Simulation summary

We ran DFT (LDA) on a bilayer of SnSSe (Se-Sn-S from the bottom) on GaSe midway between AbbA BaC and AbbA CbA stacking (sites lettered from the bottom, anions in capitals, strained to a common lattice) (remark: not checked against measurements) and found that its energy relative to AbbA BaC stacking is 15.55 meV per unit cell, its interlayer spacing between the facing atomic planes is 3.136 Å and its electrostatic potential step (vacuum above minus below) is -374.3 mV.